First-principles data

Compound  System  Method  Ground-state QTAIM charge of Cu [e]  q_Bader(Cu) with the core hole (hole charge included) [e]
bare Cu(111)  surface Cu atom (bonded to 9 Cu, and to Al of the adsorbate; level with the adsorbate-free surface's top heavy atom; one of 2 alike) beside intact adsorbed AlHMe2, coverage 1.14 per nm²  r²SCAN on r²SCAN+rVV10 geometries  -0.12  0.38